- PbS in Fm-3m, coherent (111) twin boundary with anions at the boundary plane: r2SCAN (remark: not checked against measurements) fault energy per unit area 150 mJ/m²
- GaAs in F-43m, antiphase boundary on (110), after sliding sideways from the ideal structure, with 10×10²⁰ free holes per cm³: LDA on r2SCAN geometries (remark: not checked against measurements) fault energy per unit area 369 mJ/m²
- intrinsic stacking fault on (111) in a random diamond-cubic Si0.833Sn0.167 alloy, without segregation: HSE06 on r2SCAN geometries (remark: the same calculation in r2SCAN missed its lab check) γSF 41.8 mJ/m²
- GaN in F-43m, antiphase boundary with (110) as its boundary plane, after sliding sideways from the ideal structure: r2SCAN (remark: not checked against measurements) fault energy per unit area 3731 mJ/m²
- NiAl in Pm-3m, antiphase boundary with (110) as its boundary plane, with a shift of 1/2[1-11], after sliding sideways from the ideal structure: PBEsol on r2SCAN geometries (remark: the same calculation in r2SCAN missed its lab check) fault energy per unit area 518 mJ/m²
- BN in F-43m, (111) ISF, under 2% compressive biaxial strain in the plane: LDA on r2SCAN geometries (remark: not checked against measurements) fault energy per unit area 132 mJ/m²
- SiC in P6_3mc, single Shockley fault with Zhdanov notation (3,1) on (0001), 4H polytype, Zhdanov numbers counted towards the Si face, under 2% compressive biaxial strain in the plane: LDA on r2SCAN geometries (remark: not checked against measurements) fault energy per unit area 19.1 mJ/m²
- BeSe in F-43m, extrinsic-type stacking fault on the (111) plane: PBEsol on r2SCAN geometries (remark: not checked against measurements) fault energy per unit area 22.1 mJ/m²
- intrinsic stacking fault (ISF) on (111) in random fcc Cu0.5Pd0.5, without segregation: PBEsol on r2SCAN geometries (remark: the same calculation in r2SCAN missed its lab check) γSF 85.1 mJ/m²
- Mg in P6_3/mmc, (0001) I3 (T2) stacking fault: PBEsol on r2SCAN geometries (remark: not checked against measurements) fault energy per unit area 41.2 mJ/m²
- BAs in F-43m, antiphase boundary on (110), after sliding sideways from the ideal structure: PBEsol on r2SCAN geometries (remark: not checked against measurements) fault energy per unit area 284 mJ/m²
- CdSe in P6_3mc, prismatic stacking fault (PSF) on the (11-20) plane, with a shift of 1/2[1-101]: r2SCAN (remark: not checked against measurements) fault energy per unit area 223 mJ/m²